Compound	Space group	System	Functional	Result
Li2LuCl5	I4/m	-	HSE06@PBE	calculated direct gap Eg,dir 6.506 eV
CdHgTe2	P3m1	external pressure of 4 GPa	LDA	cell parameter a 4.435 angstrom; cell parameter along the c axis 7.291 angstrom; ρ_calc 7.595 g cm⁻³; average nearest-neighbour interatomic distance 2.720 angstrom; shortest Hg–neighbor distance in the first coordination shell 2.727 angstrom; distance from Hg to its farthest first-shell neighbor 2.730 angstrom